DFT results

tetragonal SrCaB4C4 [I422, no. 97]
functional: HSE06
CBM effective mass: 0.73 m0

NiCuTe [P4/nmm], (001) surface, 11.5 Å film
functional: HSE06
calculated VBM–CBM gap: 0.00 eV

trigonal Cd2ZnS2Te (11-20) surface [P3m1, no. 156], 10.4 Å thick film
functional: HSE06
calculated direct band gap: 1.874 eV

orthorhombic In4Al3Sb7 [Imm2, no. 44], In-site Hg (site 2 of 2), 1-in-8 replacement
functional: r²SCAN
cell parameter a: 4.488 Å
b: 31.66 Å
c-axis lattice parameter: 6.396 Å
average bond length at the dopant site (4 nearest neighbors): 2.791 Å
relative change in volume per atom: -0.327 %

monoclinic Sc6Te2Se [C2/m, no. 12], neutral Se self-interstitial, supercell size: 27 atoms, reference: pure elements
functional: r2SCAN+SOC
remark: doubtful: it includes the strain energy of another functional's geometry
energy of formation: -1.32 eV

CeSbTe, film with its surfaces parallel to the (001) planes, roughly 9 Å in thickness, outermost Te sites occupied by S
functional: optPBE-vdW
WF: 4.43 eV

tetragonal TiPt8 [I4/mmm, no. 139]
functional: HISS
calculated VBM–CBM gap: 0.00 eV

tetragonal Ta2VMo3 (101) surface [P4/mmm, no. 123], 11.9 Å thick film
functional: HSEsol
electronic density of states near the Fermi level (within about 0.2 eV): 0.701 states/eV per atom

cubic rubidium calcium hydride [Pm-3m, no. 221]
functional: PBEsol
ν_H: 0.192
longitudinal acoustic velocity (polycrystalline average): 4.689 km/s
transverse acoustic velocity v_T in polycrystalline form: 2.894 km/s
θ_D from elastic constants: 363.6 K

monoclinic Sc4BiS2 [P21/m, no. 11], Bi-site Sn, 1-in-4 replacement
functional: r2SCAN+SOC
remark: doubtful: it includes the strain energy of another functional's geometry
substitution energy: -0.06 eV

tetragonal Nb2Ir2In (100) surface [P4/mbm, no. 127], 11.5 Å thick film
functional: r2SCAN+D3(BJ)+SOC
WF: 4.22 eV

monoclinic Cu2B2S2TeSe [C2, no. 5]
functional: SOGGA
volume per atom: 15.9 Å^3/atom

monoclinic ordered In0.375Al0.625N [Cm, no. 8], neutral vacant In site (site 3 of 3), supercell size: 48 atoms
functional: optB88-vdW
net spin magnetisation per cell: 3 Bohr magnetons
max. atomic spin moment m_s: 0.588 Bohr magnetons

monoclinic Zr2NiGe2 [C2/m, no. 12], Ni-site Cu, 1-in-6 replacement
functional: PBEsol
substitution energy: 0.70 eV

monoclinic Ca3CuRhO6 [C2/c, no. 15], neutral Rh-on-Ca antisite (site 2 of 2), supercell size: 44 atoms, reference: pure elements
functional: MACE-MPA-0 (machine-learned potential)
energy of formation: 5.95 eV

Ba5Bi2O2 [C2/m], (010) surface, 11.1 Å film
functional: r²SCAN
E_surf: 0.46 J m-2

monoclinic Ga5AlNP5 [Pm, no. 6], Ga-site Cd (site 4 of 5), 1-in-10 replacement
functional: HSE06
calculated energy separation between the highest filled and lowest empty states: 0.000 eV

hexagonal Be2Hf (11-20) surface [P6/mmm, no. 191], 3.8 Å thick film
functional: r²SCAN
E_surf: 2.56 J m-2

cubic NH4At (110) surface [P-43m, no. 215], 9.2 Å thick film
functional: r²SCAN
IP: 5.06 eV

hexagonal Sc3PdGa5 [P-62m, no. 189], Ga-site Pb (12-fold site), 20% Pb doping
functional: optB88-vdW
electronic density of states near the Fermi level (within about 0.4 eV): 0.444 states/eV per atom

Sr2Pd, film with its surfaces parallel to the (001) planes, roughly 10 Å in thickness, outermost Sr sites occupied by La
functional: PBEsol+SOC
calculated VBM–CBM gap: 0.00 eV

BaIrSbO6 [P312], (11-20) surface, 10.6 Å film
functional: r²SCAN
IP: 5.46 eV

eta-carbide-type Ti3Cu3O
functional: optPBE-vdW
electronic density of states near the Fermi level (within about 0.4 eV): 0.929 states/eV per atom

Fe2Pd8Au, film with its surfaces parallel to the (001) planes, approximately 12 Å thick, indexed in the ordered unit cell, with Pt on the outermost Pd sites
functional: PBEsol
WF: 4.96 eV